| compound | symmetry | method | valley splitting of the valence edge in HSE06 [meV] | excess of the least direct gap over the band gap with spin-orbit coupling in HSE06 [eV] |
|---|---|---|---|---|
| orthorhombic TlBiO₂ | Pmm2 | HSE06 with spin-orbit coupling | 21 | 0.18 |